Computed values

Crystal & Symmetry & Functional & Remark & Heat of formation [eV atom⁻¹] \\
\hline
CsPbCl$_{3}$ & Amm2, No. 38 & PBEsol+D3(BJ) & doubtful: it includes the strain energy of another functional's geometry & -1.62 \\